tetragonal PbTe3(100) surface [P4/nmm, No. 129], film thickness 13.4 Å / rev-vdW-DF2 (remark: doubtful: it includes the strain energy of another functional's geometry) / surface energy γ: 0.33 J/m^2
trigonal PbMn2Cl6(11-20) surface [P-31m, No. 162], film thickness 12.9 Å / r2SCAN+rVV10 (remark: doubtful: it includes the strain energy of another functional's geometry) / surface energy γ: 0.35 J/m^2
Rb3O4F [I4/mmm], (110) surface, 11.4 Å film / GGA-PBEsol / surface energy γ: 0.14 J/m^2
tetragonal Pt4Au5(110) surface [I4/mmm, No. 139], film thickness 6.0 Å / r2SCAN+D3(BJ)-ATM+SOC (remark: doubtful: it includes the strain energy of another functional's geometry) / surface energy γ: 2.05 J/m^2
NiAg2Zn5 [I4/mmm], (100) surface, 4.0 Å film / r2SCAN meta-GGA / surface energy γ: 1.11 J/m^2
tetragonal In2AsSb(100) surface [P4/nmm, No. 129], film thickness 8.5 Å / r2SCAN meta-GGA (remark: doubtful: it includes the strain energy of another functional's geometry) / surface energy γ: 0.35 J/m^2
rhombohedral MgYAu4Zn2(11-20) surface [R-3m, No. 166], film thickness 11.2 Å / MACE-MPA-0 (machine-learned potential) / surface energy γ: 0.80 J/m^2
tetragonal MgSc3Ir2(110) surface [P4/mmm, No. 123], film thickness 8.8 Å / HSEsol+SOC (remark: doubtful: it includes the strain energy of another functional's geometry) / surface energy γ: 1.66 J/m^2
Rb4KH5 [R-3m], (11-20) surface, 8.3 Å film / GGA-PBEsol / surface energy γ: 0.27 J/m^2
CdZn4S2Se3 [R3m], (11-20) surface, 7.9 Å film / HSE06 hybrid DFT / surface energy γ: 0.36 J/m^2
Sc5SbTe4 [I4/m], (100) surface, 9.2 Å film / GGA-PBEsol / surface energy γ: 0.66 J/m^2
CsAcS2 [R-3m], (11-20) surface, 6.6 Å film / r2SCAN+rVV10 / surface energy γ: 0.78 J/m^2
tetragonal LaPdNiGe2(100) surface [P4/nmm, No. 129], film thickness 4.2 Å / optB88-vdW (remark: doubtful: it includes the strain energy of another functional's geometry) / surface energy γ: 1.35 J/m^2
trigonal SrZn2P2(11-20) surface [P-3m1, No. 164], film thickness 6.1 Å / MACE-MPA-0 (machine-learned potential) / surface energy γ: 0.72 J/m^2
Pu2TaRh9 [P-3m1], (0001) surface, 20.4 Å film / PET-OMat-S (machine-learned potential) / surface energy γ: 1.58 J/m^2
vacancy-ordered double perovskite Rb2HfCl6(111) surface, film thickness 17.5 Å / PET-OMAD-S (machine-learned potential) / surface energy γ: 0.04 J/m^2